First-principles data

PBEsol run on rutile TiO2 with 3 substitutional B_Ti and 1 interstitial B in 16 formula units, energetically most favorable arrangement found, no external stress, P1 space group, axes of the rutile parent cell with a ≤ b, single-domain fixed-cell response at 0 K (remark: the same calculation in r2SCAN+rVV10 missed its lab check; the rutile cell can't hold a distortion that may lower it; the cell is polar, so this may be a frozen ferroelectric's response; undoped rutile TiO2 comes out much too soft) finished: lowest eigenvalue of ε(0) = 49.2, second-largest eigenvalue of the total (electronic + ionic) dielectric tensor = 56.5, largest principal zero-frequency dielectric constant = 127
ωB97M-V//r²SCAN+rVV10 run on fluorinated wurtzite ZnO(10-10), with 11.9 F per nm², ligand transfer F* + GeCl4 → Cl* + GeFCl3, which hands Cl to a top Zn atom (originally bonded to 4 F and 1 O), 1.34 nm² cell (remark: r2SCAN+rVV10 missed its lab check on barriers; a more strongly bound state lies off this path; the surface is metastable, as it has a lower form) finished: effective barrier including desorption, defined as the largest rise from any state to a later state = 0.56 eV
r²SCAN+rVV10 run on α-Al2O3(0001) slab with a fluorinated surface holding 15.3 F per nm², ligand transfer F* + In(CH3)3 → CH3* + InF(CH3)2, which hands CH3 to a top Al atom (originally bonded to 3 O and 3 F), 1.37 nm² surface cell finished: difference in zero-point energy between the transition state and the adsorbed state (TS minus adsorbed) = -0.01 eV, ZPE(TS) − ZPE(separated reactants) = 0.00 eV, zero-point energy contribution to the adsorption energy prior to reaction = 0.01 eV, change in zero-point energy from the separated reactants to the separated products = 0.03 eV
HSE06 on r²SCAN geometries run on amorphous multicomponent oxide with In, Ga and Zn cations in a mole ratio of 5:1:6, O atom (bonded to 1 In and 3 Zn; 3.84 Å from the defect) at an O vacancy (charge 0; the missing O was bonded to 1 In, 1 Ga and 2 Zn; nearest metals Ga at 1.4 Å, Zn at 1.6 Å, Zn at 1.7 Å, In at 2.7 Å and Zn at 3.3 Å) (remark: such values missed their lab check; a learned potential made the glass) finished: NQCC C_Q for ¹⁷O = 2.09 MHz
HSE06 run on phosphorus occupying one selenium site in a single layer of 2H-WSe2 in vacuum with both in-plane lattice constants expanded by 4% finished: most positive stable charge state = 0.00 e, stable charge state, min. = -1 e
PBEsol run on Cu diffusion along the Σ3(112)[1-10] symmetric tilt GB in fcc Ir (remark: the same calculation in r2SCAN missed its lab check) finished: Q along [1-10] (formation + migration) = 3.38 eV, Q along [11-1] (formation + migration) = 3.39 eV
r²SCAN run on TaN (tantalum nitride) [P-6m2, no. 187], Ir interstitial migration finished: Bader atomic charge of iridium in the transition-state configuration = -0.81 e, μ(Ir) at the transition state = 0 Bohr magnetons, saddle-point relaxation volume = 26.0 Å³, nearest iridium-nitrogen distance at the transition state = 1.98 Å, nearest iridium-tantalum distance at the transition state = 2.23 Å
r²SCAN run on amorphous In-Ga-O with In:Ga = 2:1, O atom (of a hydroxyl; neighbours In at 2.15 Å (which has 5 O), In at 2.18 Å (7 O), In at 2.32 Å (5 O); H at 1.006 Å; 1.01 Å from the defect) at interstitial H (charge -1; as a hydroxyl; nearest metals Ga at 2.4 Å, In at 2.5 Å, In at 2.7 Å, In at 2.7 Å and In at 2.8 Å) (remark: such values missed their lab check; a learned potential made the glass; metals trap two of the electrons, and in HSE06 such forms are almost never as stable as charge +1) finished: NQCC C_Q for ¹⁷O = -3.37 MHz, η (EFG) = 0.68
RPBE//r²SCAN+rVV10 run on HF/4H-SiC(11-20) at 11.2 HF nm⁻², from the clean surface, removal of one surface atom as CF4(g), 1.07 nm² surface cell (remark: not checked against measurements; a rebuilt layer, which a real surface needn't reach; an upper bound) finished: removal energy at the easiest site found, with any ligands taken from the surface = 9.24 eV
DD-RSH-CAM run on Al4AsSb3 [P-43m, no. 215], Gd substituting for Al, atomically ordered alloy finished: Gd–As nearest-neighbour bond length for charge 0 = 2.79 Å, Gd displacement from the ideal lattice site, charge state 0 = 0.23 Å
optB88-vdW//rev-vdW-DF2 run on reaction Mo(CH2CHCH2)Cp(CO)2* → MoCp(CO)2* + CH2CHCH2* on Mo(110) precovered with 4.6 O per nm², surface cell area 1.75 nm² (remark: the same calculation in rev-vdW-DF2 missed its lab check on clean surfaces' barriers) finished: activation energy from the adsorbed reactant = 0.42 eV
ωB97X-D3(BJ) run on the gas-phase abstraction SiH(N(CH3)2)3 + Cl → Si(N(CH3)2)3 + HCl finished: length of the newly formed Cl–H bond in the second product = 1.28 Å, Cl–H Mayer bond order in the second product (new bond) = 0.99, q_Hirshfeld(Cl) in product 2 = -0.13 e